Calculated properties

## Fe7Ir(100) surface (I4/mmm), 10.1 Å film
r2SCAN+rVV10 results
remark: doubtful: it includes the strain energy of another functional's geometry
surface formation energy: 2.9 J m⁻²

## SrO2 (Immm), (010) surface, 10.9 Å film
DFT (PBEsol) results
surface formation energy: 0.8 J m⁻²